1. reaction cyclo[CCCHCHCH]* → CHCHCHCC* on Al/Cu-terminated η2-CuAl(001) (axes b < c < a): harmonic transition-state theory on RPBE//rev-vdW-DF2 log10(k_f/s⁻¹) at 200 °C -5.6, log10(k_f/s⁻¹) at 300 °C -2.3, log10(k_f/s⁻¹) at 400 °C 0.1
2. β-Si3N4, O atom occupying a N lattice site next to a B atom occupying a Si lattice site, N site with Si coordination number 3 and average bond distance 1.74 Å, supercell moment 1 μB for charge -1, 0 μB for charge -2, metastable atomic arrangement for charge -2: HISS + one-dimensional multiphonon theory with HSE06 coupling (remark: one charge is never the lowest (negative U); the pair isn't bound at some charges; such values missed their lab check badly, and real capture can be far faster) direct NMP electron capture cross section, 300 K, charge state -1 6.4e-19 cm²
3. SrHfO3 (perovskite, 8 f.u.) with 1 La-for-Sr and 1 Na-for-Sr substitutions, configuration: lowest-energy found, stress: none, space group: Pm: r2SCAN+rVV10 (remark: not checked against measurements) La-site ECoN 7.6, greatest distance of any La atom from its ideal site 0.21 Å, ⟨Na–X⟩ bond length 2.658 Å, min. Na bond length 2.458 Å, Na-site ECoN 6.5, greatest distance of any Na atom from its ideal site 0.02 Å
4. hydroxylated w-ZnO(0001) with a bridging OH coverage of 5.6 nm⁻², surface Zn atom (bonded to 3 O, and to O of the adsorbate; 1.3 Å below the adsorbate-free surface's top heavy atom) beside the adsorbed product of the step O-ZnEt* + OH → O-Zn(OH)* + Et (earlier: ZnEt2 binds at O-H and loses Et as C2H6), adsorbed at an areal density of 0.92/nm²: r2SCAN on r2SCAN+rVV10 geometries (remark: the slab has an unscreened polarization field; the product may have lower forms) ground-state partial charge on Zn from Bader analysis 1.27 e, Bader charge of Zn with the core hole (hole charge included) 1.85 e
5. HfF4(100) surface, ligand transfer F* + AlCl(CH3)2 → Cl* + AlF(CH3)2, which hands Cl to a top Hf atom (originally bonded to 6 F), lateral cell area of 1.52 nm²: rev-vdW-DF2//r2SCAN+rVV10 (remark: r2SCAN+rVV10 missed its lab check on barriers; a higher saddle may lie on the way; a lower path may exist; a more strongly bound state lies off this path) overall barrier including desorption (largest rise from any state to a later one) 1.46 eV
6. reaction 2/3 Al(CH3)3(g) + MoO2I2(g) → Mo(s) + 2/3 AlI3(g) + 2 CO(g) + 3 H2(g): r2SCAN+rVV10//rev-vdW-DF2 (remark: this method missed its lab check, putting depositions too far uphill) reaction energy from total electronic energies 3.21 eV, Gibbs free energy of reaction at 200 °C and 1 bar partial pressure of each gas 0.35 eV, Gibbs free energy of reaction at 300 °C and 1 bar partial pressure of each gas -0.13 eV, Gibbs free energy of reaction at 400 °C and 1 bar partial pressure of each gas -0.60 eV
7. wurtzite GaN [P63mc], F at an interstitial site next to a Li atom occupying a Ga lattice site, charge -1, atom: Li with 1 F at 1.75 Å, 3 N at 1.95 to 2.03 Å and 3 Ga at 2.66 to 2.72 Å, part of the defect: r²SCAN ground-state q_Bader(Li) 0.83 e
8. zircon-type HfSiO4, Bi atom occupying a Hf lattice site, charge 0, spin 1/2, about D2d symmetry, nucleus: Bi with 8 O at 2.21 to 2.35 Å, part of the defect and with the most spin: r2SCAN on HSE06 geometries (remark: the isotropic part lacks core polarization) ²⁰⁹Bi isotropic hyperfine coupling constant A_iso 34528 MHz, b for ²⁰⁹Bi (A∥ = a + 2b) 6.54 MHz
9. the third intermediate in the aqueous cleavage of the Si-Ge bond of Si(OH)3-GeH3 (a cluster model of SiGe) by water (helped by NH3), 3 further explicit waters, etchant at 1 mol/L, associative path; at this point: with the bond broken and a new group on the center: B3LYP-D4/C-PCM Si–Ge(leaving group) distance 4.535 Å
10. cleavage of hydrogen from surface-bound AlH2, with AlH and H both staying adsorbed, on NiAl(100) terminated by aluminum: optB88-vdW//rev-vdW-DF2 (remark: the same calculation in rev-vdW-DF2 missed its lab check) forward barrier E_a,fwd, referenced to the adsorbed reactant 0.31 eV
11. gaseous As(NHMe)3, name: tris(methylamino)arsine: G0W0@ωB97X-D3(BJ)//ωB97X-D3(BJ) binding energy of the occupied level numbered 1 from the HOMO, degenerate sets counted once 8.4 eV, binding energy of the occupied level numbered 2 from the HOMO, degenerate sets counted once 8.7 eV, binding energy of the occupied level numbered 3 from the HOMO, degenerate sets counted once 9.8 eV, binding energy of the occupied level numbered 4 from the HOMO, degenerate sets counted once 10.6 eV, binding energy of the occupied level numbered 5 from the HOMO, degenerate sets counted once 12.0 eV, binding energy of the occupied level numbered 6 from the HOMO, degenerate sets counted once 12.6 eV
12. the aqueous cleavage of the Si-C bond of SiH-CH2 at a corner of the cage Si4(CH2)6, whose other corners bear H (a cluster model of SiC) by HF2⁻, 3 further explicit waters, etchant at 1 mol/L, direct path with no adduct: ωB97M-V/C-PCM//B3LYP-D4 (remark: this method missed its lab check) G(reactant complex) − G(separated reactants) at 25 °C 35.3 kJ/mol, Gibbs energy of the transition state relative to the separated reactants (Si-F forming, Si-C breaking and H transfer, 25 °C) 169.9 kJ/mol, Gibbs free energy of the product complex relative to the separated reactants at 25 °C -37.6 kJ/mol